GaN (gallium(III) nitride) in P-6m2 / HSE06+BSE / 589 nm refractive index with excitonic contributions included: 2.554; vs experiment: GaN (P63mc): refractive index = 2.33
Mg3Al2SiO8 in Cm / HSE06+BSE / 589 nm refractive index with excitonic contributions included: 1.801
β-yttrium pyrosilicate in C2/m / HSE06+BSE / 589 nm refractive index with excitonic contributions included: 1.852; vs experiment: Y2Si2O7 (phase not stated): refractive index = 1.738 (at 589 nm, middle principal value)
rhombohedral perovskite BiAlO3 / HSE06+BSE / 589 nm refractive index with excitonic contributions included: 2.548
chalcopyrite magnesium silicon nitride in I-42d / G0W0+BSE / 589 nm refractive index with excitonic contributions included: 2.151
zinc blende magnesium selenide / HSE06+BSE / 589 nm refractive index with excitonic contributions included: 2.440; vs experiment: MgSe (phase not stated): refractive index = 2.44 (at 589 nm)
α-PbO2-type SnO2 in Pbcn / HSE06+BSE / 589 nm refractive index with excitonic contributions included: 2.139; vs experiment: SnO2 (P42/mnm): refractive index = 1.997 (at 589 nm)
Ca3MgO4 in Cmmm / HSE06+BSE / 589 nm refractive index with excitonic contributions included: 1.919
Y2AlGaO6 in P21/c / HSE06+BSE / 589 nm refractive index with excitonic contributions included: 2.060
CaAlGeO4F in C2/c / HSE06+BSE / 589 nm refractive index with excitonic contributions included: 1.803
ordered Ga0.2Al0.8N in Imm2 / HSE06+BSE / 589 nm refractive index with excitonic contributions included: 2.233
normal spinel Mg2SnO4 in Fd-3m / HSE06+BSE / 589 nm refractive index with excitonic contributions included: 1.950
LaLuGa2O6 in R32 / HSE06+BSE / 589 nm refractive index with excitonic contributions included: 2.167
YGaO3 in R-3c / HSE06+BSE / 589 nm refractive index with excitonic contributions included: 2.156
ordered Hf0.5Zr0.5O2 in P4/nbm / HSE06+BSE / 589 nm refractive index with excitonic contributions included: 2.325
AcOBr (actinium oxybromide) in P4/nmm / HSE06+BSE / 589 nm refractive index with excitonic contributions included: 2.167